Simulation summary

| Crystal | System | Theory | Remark | Result |
|---|---|---|---|---|
| Si vacancy near the interface of SiO2 on Si(001) under 1.5% biaxial compression | 7.7 Å into the Si from interface 1, at a site bonded to 4 Si | HISS | one site in one model; the same calculation in HSE06 missed its lab check | effective correlation energy U (charge +1) 0.44 eV; effective correlation energy U (charge 0) 0.64 eV; effective correlation energy U (charge -1) 0.19 eV |
| Ge vacancy near the heterointerface of Si₀.₇₅Ge₀.₂₅ coherently grown on Si(001) | 7.6 Å deep in Si₀.₇₅Ge₀.₂₅ from interface 1, site coordinated by 2 Ge and 2 Si | r²SCAN | one site in one model; a nearby site is lower; a lower state of another sort isn't counted; the same calculation in HSE06 missed its lab check | effective correlation energy U (charge -1) 0.08 eV |
| interstitial molecular O₂ in amorphous In-Ga-Zn-O with In:Ga:Zn of 5:1:3 | next to a void, where at charge 0 it settles as molecular O₂ in the triplet state, both O atoms lacking bonds to metal cations | r²SCAN | a learned potential made the glass; not checked against measurements, and a related check on crystals missed; one site in one model | effective correlation energy U 0.38 eV |
| one N atom replacing one O atom in a-InGaZnO₄ | at an O site originally bonded to Ga at 1.88 Å, Zn at 2.06 Å, Ga at 2.15 Å, In at 2.18 Å | HSE06 (relaxed in HSE06) | a learned potential made the glass; not checked against measurements, and a related check on crystals missed; one site in one model; may include the glass's own relaxation; includes a lasting rearrangement of the glass | effective correlation energy U 0.00 eV |
| peroxide defect formed by hole self-trapping (charge state +2) in amorphous In-Ga-Zn-O (In:Ga:Zn = 3:1:2) | in a few-Å radius around an O site at the VB edge, original nearest neighbors Zn 1.86 Å, Zn 1.92 Å, Zn 1.96 Å | HSE06 (relaxed in HSE06) | a learned potential made the glass; not checked against measurements, and a related check on crystals missed; one site in one model | effective correlation energy U -0.36 eV |
| oxygen vacancy near the a-HfO₂/a-In₃GaZn₂O₈ interface | site with 1 Ga, 2 In and 1 Zn neighbors in amorphous In₃GaZn₂O₈, 6.4 Å away from interface 1 | HSE06 | one site in one model; not converged with the cell's size; a lower structure may be missing; this method missed its lab check | effective correlation energy U (charge +1) -1.81 eV |
| near-interfacial V_O in model 2 of an amorphous SiO₂/InGaZnO₄ bilayer, both layers amorphous | distance to interface 2 = 1.8 Å, in a-SiO₂, nearest neighbors 1 × In, 1 × Si | TASK | one site in one model; not converged with the cell's size; the same calculation in HSE06 missed its lab check | effective correlation energy U (charge +1) -1.18 eV |
| N on O's site in amorphous In-Ga-Zn oxide (In:Ga:Zn = 2:1:2) | at an O site originally bonded to Zn at 1.96 Å, In at 2.10 Å, In at 2.18 Å, In at 2.33 Å | HISS | a learned potential made the glass; not checked against measurements, and a related check on crystals missed; a single hole may be bound too weakly; one site in one model; may include the glass's own relaxation; includes a lasting rearrangement of the glass | effective correlation energy U -0.06 eV |
| a-InGaZnO (In:Ga:Zn = 1:4:1) with one O atom replaced by N | on a fourfold-coordinated O site with Ga (1.85, 1.90, 2.13 Å) and Zn (2.20 Å) neighbors in the pristine host | HISS | a learned potential made the glass; not checked against measurements, and a related check on crystals missed; a single hole may be bound too weakly; one site in one model; includes a lasting rearrangement of the glass | effective correlation energy U -0.19 eV |
| vacant N site near the interface of Si₃N₄ on both polar faces of Al₀.₂₅Ga₀.₇₅N | a-Si₃N₄/Al₀.₂₅Ga₀.₇₅N(0001̄) N-face, interface 2, 3.7 Å into the a-Si₃N₄, site bonded to 3 Si | HSE06 | one site in one model; includes a wider rearrangement of the stack; the carrier is trapped on other atoms nearby; not converged with the cell's size; this method missed its lab check | effective correlation energy U (charge +1) 1.11 eV; effective correlation energy U (charge 0) 0.41 eV |
| oxygen vacancy near the a-Al₂O₃/a-InGaZnO₄ interface | distance to interface 1 = 1.2 Å, in a-Al₂O₃, nearest neighbors 2 × Al, 1 × Ga | HSE06 | one site in one model; includes a wider rearrangement of the stack; not converged with the cell's size; a lower structure may be missing; this method missed its lab check | effective correlation energy U (charge +1) -1.71 eV |
| Si dangling bond with three Si back-bonds in the near-interface region of Si(001) covered by HfSiO₄ | 0.6 Å inside the Si from interface 2, where its bottom (001) surface meets HfSiO₄ | HISS | one site in one model; the same calculation in HSE06 failed its lab check | effective correlation energy U (charge 0) 1.01 eV |
| interstitial molecular O₂ in amorphous In-Ga-Zn-O with In:Ga:Zn of 3:1:1 | void-adjacent site average | HSE06 (relaxed in HSE06) | a learned potential made the glass; not checked against measurements, and a related check on crystals missed | effective correlation energy U 0.25 eV |
| substitutional N on the O site in amorphous Ga-Zn-O (Ga:Zn = 5:1) | at an O site with original bond lengths of 1.80 and 1.83 Å (Ga–O) and 2.03 Å (Zn–O) | DD-PBE0 | a learned potential made the glass; not checked against measurements, and a related check on crystals missed; a single hole may be bound too weakly; one site in one model | effective correlation energy U 0.01 eV |
| substitutional N on the O site in amorphous In-Zn-O (In:Zn = 1:2) | original O-site coordination: 1 Zn + 2 In at 1.88, 2.03 and 2.05 Å, respectively | HSE06 | a learned potential made the glass; not checked against measurements, and a related check on crystals missed; a single hole may be bound too weakly; one site in one model | effective correlation energy U 0.04 eV |
| H interstitial at SiO₂/polar GaN interfaces | depth 2.2 Å in GaN from interface 2 (N-polar (0001̄) GaN/SiO₂), q = +1: bonded to 1 N, q = -1: bonded to 3 Ga | HISS | one site in one model; the same calculation in HSE06 missed its lab check | effective correlation energy U (charge 0) -2.88 eV |
| a-InGaZnO (In:Ga:Zn = 2:2:1) with one O atom replaced by N | at the oxygen site with four indium nearest neighbours at 2.10, 2.11, 2.16 and 2.65 Å prior to defect formation | DD-PBE0 | a learned potential made the glass; not checked against measurements, and a related check on crystals missed; a single hole may be bound too weakly; one site in one model | effective correlation energy U -0.30 eV |
| a-In₂O₃:O_i | peroxo species when q = 0, r(O–In) = 2.13, 2.21 Å and, for the partner atom, r(O′–In) = 2.18, 2.28 Å | r²SCAN | a learned potential made the glass; not checked against measurements, and a related check on crystals missed; a single hole may be bound too weakly; one site in one model | effective correlation energy U -0.51 eV |
| O at an interstitial site in amorphous In-Ga-Zn oxide (In:Ga:Zn = 2:1:1 at. ratio) | peroxo site, q = 0 geometry: d(O–Ga) = 2.09 Å, d(O–In) = 2.29 Å, d(O′–In) = 2.18 and 2.19 Å | HISS | a learned potential made the glass; not checked against measurements, and a related check on crystals missed; a single hole may be bound too weakly; one site in one model | effective correlation energy U -0.65 eV |
| oxygen vacancy near the a-Al₂O₃/a-In₃GaZn₂O₈ interface | at a depth of 4.2 Å in amorphous Al₂O₃ from interface 1, 3-fold coordinated by Al | HSE06 | one site in one model; not converged with the cell's size; a lower structure may be missing; this method missed its lab check | effective correlation energy U (charge +1) -0.32 eV |
| O at an interstitial site in amorphous In-Ga-Zn oxide (In:Ga:Zn = 10:1:1 at. ratio) | peroxo species when q = 0, r(O–In) = 2.18, 2.26 Å and, for the partner atom, r(O′–In) = 2.16, 2.22 Å | HSE06 | a learned potential made the glass; not checked against measurements, and a related check on crystals missed; a single hole may be bound too weakly; one site in one model | effective correlation energy U -0.65 eV |
| an N vacancy near the interface of Si2N2O on Si(001) | 4.6 Å into the amorphous Si2N2O from interface 2, at a site bonded to 3 Si | r²SCAN | one site in one model; the same calculation in HSE06 missed its lab check | effective correlation energy U (charge 0) -0.98 eV |
| interstitial H near the interface of Al2O3 on Si(001) | 0.2 Å into the Si from interface 2, the lower (001) face of Si against Al2O3, bonded to 1 O at charge +1, bonded to 1 Si at charge -1 | r²SCAN | one site in one model; the same calculation in HSE06 missed its lab check | effective correlation energy U (charge 0) -0.36 eV |
| missing As atom near the interface of Al₂O₃ on In₀.₅Ga₀.₅As(001) terminated by cations | within the In₀.₅Ga₀.₅As layer, 4.8 Å from its lower (001) face (cation-terminated) adjoining Al₂O₃ at interface 2, first shell 2 Ga + 2 In | r²SCAN | one site in one model; the defect moves or rebonds away from this site; includes a wider rearrangement of the stack; not converged with the cell's size; the same calculation in HSE06 missed its lab check | effective correlation energy U (charge -2) -0.12 eV |